4H-Au / PET-MAD-S 1.6 (machine-learned potential) / min. optical phonon freq. at Γ (imag. as negative): 30.42 cm-1
MgCu₄P₂ (space group P4₂/mnm, tetragonal) / HSE03 / V/N: 13.9 Å³ per atom
PtNi5 (space group P-6m2), on the lattice of CoNi5 / revTPSS / density of states within about 0.2 eV of the Fermi energy: 1.797 states/eV per atom / spin polarization near E_F: -81.02 % / maximum spin magnetic moment on a single atom: 0.690 μ_B
hexagonal InFeO₃, external pressure of 6 GPa / DFT-LDA (remark: not the ground state) / magnetic moment per atom: 0.53 μ_B/atom